{"compound": "CsAlTiO4", "space_group": "F-43m, No. 216", "method": "r2SCAN meta-GGA", "density [g/cm³]": 3.27, "cohesive energy [eV/atom]": 5.97}